According to r²SCAN+rVV10, amorphous Nb58Si42 oxide (remark: a learned potential made the glass; the cells have voids; this method failed its lab check; its conductivities tend to be low) has a κAF at 600 K of 0.828 W m⁻¹ K⁻¹.
According to r²SCAN+rVV10, amorphous B49C24H17N10 at 2.634 g/cm³ (remark: a learned potential made the glass; the glass is under strong stress) has a k_min(300 K) in the Cahill-Pohl model of 2.0 W m⁻¹ K⁻¹, a Cahill-Pohl minimum thermal conductivity at high temperature of 4.7 W m⁻¹ K⁻¹, a longitudinal acoustic (LA) sound velocity vLA of 13.2 km s⁻¹ and a S-wave velocity of 7.63 km s⁻¹.
At the r2SCAN meta-GGA level, a-B40Mo54W6 (remark: a learned potential made the glass; this method failed its lab check) shows a total thermal conductivity (T = 100 K) of 2.04 W m⁻¹ K⁻¹, a total thermal conductivity (T = 150 K) of 2.91 W m⁻¹ K⁻¹, a total thermal conductivity (T = 200 K) of 3.74 W m⁻¹ K⁻¹, a total thermal conductivity (T = 250 K) of 4.56 W m⁻¹ K⁻¹, a total thermal conductivity (T = 400 K) of 7.05 W m⁻¹ K⁻¹ and a total thermal conductivity (T = 500 K) of 8.72 W m⁻¹ K⁻¹.
At the r2SCAN meta-GGA level, Y on Zr's site in amorphous Zr2Al2O7 (mean over sites, Fermi level at the valence band's top, against hcp Y and ω-Zr) (remark: the same calculation in HSE06 failed its lab check; a learned potential made the glass) shows a formation energy for q = 0 of 2.13 eV and a formation energy for q = -1 of 2.37 eV.